## Mg3Sc4Ru (P4/mmm)
DFT-PBEsol results
near-Fermi-level density of states (DOS, window half-width ≈ 0.2 eV): 0.801 states/eV per atom
modulus of rigidity (Hill average): 34.42 GPa
polycrystalline Young's modulus (Hill): 86.95 GPa
stiffness matrix element C11: 135.0 GPa
stiffness matrix element C12: 24.93 GPa
stiffness matrix element C13: 47.84 GPa

## cobalt nickel germanide (CoNiGe) (P-62m)
r2SCAN+rVV10 results
near-Fermi-level density of states (DOS, window half-width ≈ 0.2 eV): 0.882 states/eV per atom

## intermetallic ZrTiPd2, (110) thin film, film thickness ~13 Å, plane indexed on the ordered lattice, Ni replacing the outermost Pd atoms
DFT (r2SCAN) results
near-Fermi-level density of states (DOS, window half-width ≈ 0.2 eV): 0.873 states/eV per atom

## intermetallic Ag2Zn3Ga2 (C2/m), (0 0 1)-oriented surface, d_slab = 19.6 Å
hybrid DFT (HSE06) results
near-Fermi-level density of states (DOS, window half-width ≈ 0.2 eV): 0.266 states/eV per atom

## HfPd2Au (P4/mmm), (110) surface, 12.1 Å film
BLYP results
near-Fermi-level density of states (DOS, window half-width ≈ 0.2 eV): 0.411 states/eV per atom

## TiRuRhZn, (110) film, about 8 Å thick, with Ir for the outermost Rh
hybrid DFT (HSE06) results
near-Fermi-level density of states (DOS, window half-width ≈ 0.2 eV): 0.429 states/eV per atom

## D024 TiPt3 (P63/mmc), (0001) surface, 15.7 Å film
HSEsol results
near-Fermi-level density of states (DOS, window half-width ≈ 0.2 eV): 0.376 states/eV per atom

## intermetallic Mg3YZn3 (P6_3/m), (0001)-oriented surface, d_slab = 9.1 Å
N12-SX results
remark: doubtful
near-Fermi-level density of states (DOS, window half-width ≈ 0.2 eV): 0.454 states/eV per atom

## intermetallic BaMgAu2Zn2 (P-3m1), (10-10)-oriented surface, d_slab = 7.8 Å
DFT-PBEsol results
near-Fermi-level density of states (DOS, window half-width ≈ 0.2 eV): 0.529 states/eV per atom

## Sc3Au2Cu (P4/mmm), (110) surface, 9.4 Å film
DFT (r2SCAN) results
near-Fermi-level density of states (DOS, window half-width ≈ 0.2 eV): 0.846 states/eV per atom

## intermetallic CoGa2Al6 (Immm), (0 0 1)-oriented surface, d_slab = 12.5 Å
hybrid DFT (HSE06) results
near-Fermi-level density of states (DOS, window half-width ≈ 0.2 eV): 0.287 states/eV per atom

## TiMnRhCo (F-43m), (110) surface, 4.2 Å film
BEEF-vdW results
near-Fermi-level density of states (DOS, window half-width ≈ 0.2 eV): 0.860 states/eV per atom
degree of spin polarisation around EF: -8.32 %
maximum site-projected spin moment: 3.561 μB

## zirconium titanium nitride (Zr2Ti2N3) (C2/m)
DFT-PBEsol results
near-Fermi-level density of states (DOS, window half-width ≈ 0.2 eV): 0.471 states/eV per atom

## MgYPdAu, (110) film, about 12 Å thick
WC results
near-Fermi-level density of states (DOS, window half-width ≈ 0.2 eV): 0.603 states/eV per atom

## Co3CuAl4 (P4/mmm), (110) surface, 10.0 Å film
DFT (r2SCAN) results
near-Fermi-level density of states (DOS, window half-width ≈ 0.2 eV): 0.545 states/eV per atom

## intermetallic BaIn2Ga (Amm2), (0 1 0)-oriented surface, d_slab = 5.0 Å
hybrid DFT (HSE06) results
near-Fermi-level density of states (DOS, window half-width ≈ 0.2 eV): 0.484 states/eV per atom